Simulation summary

We ran r2SCAN meta-GGA on NiPd₂Sn₄ (C2/m, monoclinic) and found that its maximum ρλ over the transport axes is 20.5 ×10⁻¹⁶ Ω m². When PdZrF₆ (P3̄1c, trigonal) is calculated with r2SCAN meta-GGA, the formation energy per atom is -3.01 eV atom⁻¹. When WMoSn (I4/mmm, tetragonal) is calculated with r2SCAN meta-GGA, the bare Drude plasma energy is 3.12 eV, the smallest eigenvalue of the unscreened plasma frequency tensor is 1.09 eV, the lowest plasmon energy is 16.63 eV, the solar absorptivity of the opaque material is 45 %, the visible transmittance T_vis at a film thickness of 10 nm is 11 % and the width of the hyperbolic region is 0.21 eV. We ran r2SCAN+U shifted to the HSE06 gap on CrF2 (P21/c) and found that its threshold energy for direct absorption of 1 per micrometer is 4.01 eV, its calculated absorption threshold measured from the band-gap energy is 0.27 eV, its threshold energy for direct absorption of 10 per micrometer is 5.14 eV, its direct contribution to the absorption coefficient at 589 nm is 0.00 per μm and its ideal solar cell efficiency for a 0.5 μm thick absorber with direct absorption only is 0.0 %.